DD-r²SCAN + one-dimensional multiphonon theory with HSE06 coupling gives the Os_Hf defect in monoclinic HfO2 (P2_1/c, monoclinic) (spin state with total moment 1 μB for defect charge -1 and 0 μB for defect charge -2) (remark: such values missed their lab check badly, and real capture can be far faster) a direct multiphonon capture cross-section at 300 K (electron capture at charge -1) of 1.8e-17 cm².
HSE06 + one-dimensional multiphonon theory predicts that the C_i defect in beta-Si3N4 (P6_3/m, hexagonal) (net spin moment: 1 μB for charge +1, 2 μB for charge 0, metastable defect configuration for charge 0) (remark: from an extrapolated curve; near or past the s-wave limit, so it only shows fast capture; such values missed their lab check badly, and real capture can be far faster) has a direct multiphonon capture cross-section at 300 K (electron capture at charge +1) of 6.9e-13 cm², a direct multiphonon capture cross-section at 150 K (electron capture at charge +1) of 1.4e-12 cm², a direct multiphonon capture cross-section at 450 K (electron capture at charge +1) of 4.3e-13 cm², a direct multiphonon capture coefficient at 300 K (electron capture at charge +1) of 9.6e-06 cm³/s and an activation energy of the capture cross-section near 300 K (electron capture at charge +1) of -0.03 eV.
DD-r²SCAN + one-dimensional multiphonon theory with HSE06 coupling gives interstitial H in zinc-blende SiGe (F-43m) (an ordered alloy, net spin 1 μB at charge 0 and 0 μB at charge -1) (remark: one charge is never the lowest (negative U); from an extrapolated curve; near or past the s-wave limit, so it only shows fast capture; depends on where the coupling is taken; such values missed their lab check badly, and real capture can be far faster) a direct multiphonon capture cross-section at 300 K (hole capture at charge -1) of 2.4e-13 cm².
DD-r²SCAN + one-dimensional multiphonon theory with HSE06 coupling predicts that the Ru_Ga defect in zinc-blende GaAs (F-43m, cubic) (spin state with total moment 0 μB for defect charge +1 and 1 μB for defect charge 0) (remark: other routes probably dominate; such values missed their lab check badly, and real capture can be far faster) has a direct multiphonon capture cross-section at 300 K (hole capture at charge 0) of 5.2e-20 cm².
r²SCAN + one-dimensional multiphonon theory with HSE06 coupling predicts that As on Si's site next to Se on Si's site in diamond cubic Si (Fd-3m) (net spin 0 μB at charge +1 and 1 μB at charge 0) (remark: depends on the cell's size; from an extrapolated curve; other routes probably dominate; such values missed their lab check badly, and real capture can be far faster) has a direct multiphonon capture cross-section at 300 K (electron capture at charge +1) of 1.3e-14 cm².
r²SCAN + one-dimensional multiphonon theory with HSE06 coupling gives the Au_i defect in 4H-SiC (net spin moment: 0 μB for charge +1, 1 μB for charge 0, metastable defect configuration for charge +1) (remark: one charge is never the lowest (negative U); from an extrapolated curve; such values missed their lab check badly, and real capture can be far faster) a direct multiphonon capture cross-section at 300 K (electron capture at charge +1) of 4.6e-14 cm².
HISS + one-dimensional multiphonon theory with HSE06 coupling predicts that the Ru_Ga defect in wurtzite GaN (spin state with total moment 1 μB for defect charge +2 and 0 μB for defect charge +1) (remark: from an extrapolated curve; other routes probably dominate; such values missed their lab check badly, and real capture can be far faster) has a direct multiphonon capture cross-section at 300 K (hole capture at charge +1) of 8.2e-20 cm².
HISS + one-dimensional multiphonon theory with HSE06 coupling gives the N_O–V_O pair in indium gallium zinc oxide (InGaZnO4) (P2/m, monoclinic) (cation-ordered structure, O site coordinated by 2 Ga + 2 Zn (mean distance 1.99 Å) and O site coordinated by 2 Ga + 2 Zn (mean distance 2.03 Å), total magnetic moment 1 μB for q = 0 and 0 μB for q = -1) (remark: one charge is never the lowest (negative U); such values missed their lab check badly, and real capture can be far faster) a direct multiphonon capture cross-section at 300 K (electron capture at charge 0) of 1.3e-14 cm².
HSE06 + one-dimensional multiphonon theory gives K on Zn's site in wurtzite ZnO (P63mc) (net spin 1 μB at charge 0 and 0 μB at charge -1) (remark: such values missed their lab check badly, and real capture can be far faster) a direct multiphonon capture cross-section at 300 K (electron capture at charge 0) of 1.9e-20 cm², a direct multiphonon capture cross-section at 150 K (electron capture at charge 0) of 4.1e-22 cm², a direct multiphonon capture cross-section at 450 K (electron capture at charge 0) of 2.1e-19 cm², a direct multiphonon capture coefficient at 300 K (electron capture at charge 0) of 4.4e-13 cm³/s and an activation energy of the capture cross-section near 300 K (electron capture at charge 0) of 0.16 eV.
r²SCAN + one-dimensional multiphonon theory with HSE06 coupling gives the Cr_Zr defect in monoclinic ZrO2 (spin state with total moment 3 μB for defect charge -1 and 4 μB for defect charge -2) (remark: one vibration describes it poorly; from an extrapolated curve; such values missed their lab check badly, and real capture can be far faster) a direct multiphonon capture cross-section at 300 K (electron capture at charge -1) of 4.1e-21 cm².
DD-r²SCAN + one-dimensional multiphonon theory with HSE06 coupling predicts that the P_Al defect in sapphire (Al2O3) (spin state with total moment 1 μB for defect charge -3 and 0 μB for defect charge -4) (remark: one charge is never the lowest (negative U); an unsure charge correction; the repulsion is overstated; such values missed their lab check badly, and real capture can be far faster) has a direct multiphonon capture cross-section at 300 K (electron capture at charge -3) of 8.4e-21 cm².
DD-r²SCAN + one-dimensional multiphonon theory with HSE06 coupling gives the V_Si defect in Si2N2O (Cmc2_1, orthorhombic) (spin state with total moment 1 μB for defect charge +1 and 0 μB for defect charge 0) (remark: from an extrapolated curve; near or past the s-wave limit, so it only shows fast capture; such values missed their lab check badly, and real capture can be far faster) a direct multiphonon capture cross-section at 300 K (hole capture at charge 0) of 9.8e-17 cm².
DD-r²SCAN + one-dimensional multiphonon theory with HSE06 coupling gives the Li_In defect in bixbyite In2O3 (at the In site with 6 O neighbors (average distance 2.19 Å), spin moment 1 μB in the +1 charge state and 0 μB in the 0 charge state) (remark: the same atoms are lower as another defect; the carrier changes its orbital on the way; the host also self-traps holes; from an extrapolated curve; near or past the s-wave limit, so it only shows fast capture; depends on where the coupling is taken; such values missed their lab check badly, and real capture can be far faster) a direct multiphonon capture cross-section at 300 K (hole capture at charge 0) of 2e-14 cm².
HSE06 + one-dimensional multiphonon theory predicts that the As_O defect in β-Ga2O3 (C2/m, monoclinic) (O site type: 3 × Ga at mean 1.91 Å, spin polarization 0 μB at q = +1 and 1 μB at q = 0, metastable minimum used for q = +1) (remark: a lower electronic state was found; one charge is never the lowest (negative U); one vibration describes it poorly; the host also self-traps holes; such values missed their lab check badly, and real capture can be far faster) has a direct multiphonon capture cross-section at 300 K (hole capture at charge 0) of 1.8e-22 cm², a direct multiphonon capture cross-section at 150 K (hole capture at charge 0) of 1e-22 cm², a direct multiphonon capture cross-section at 450 K (hole capture at charge 0) of 5.4e-22 cm², a direct multiphonon capture coefficient at 300 K (hole capture at charge 0) of 1.1e-15 cm³/s and an activation energy of the capture cross-section near 300 K (hole capture at charge 0) of 0.05 eV.
HISS + one-dimensional multiphonon theory with HSE06 coupling predicts that Mn on Hf's site in HfZrO4 (Pc) (net spin 2 μB at charge +1 and 3 μB at charge 0) (remark: the spin is unsure; may be a broken-symmetry spin state; the host also self-traps holes; from an extrapolated curve; such values missed their lab check badly, and real capture can be far faster) has a direct multiphonon capture cross-section at 300 K (hole capture at charge 0) of 1.1e-14 cm².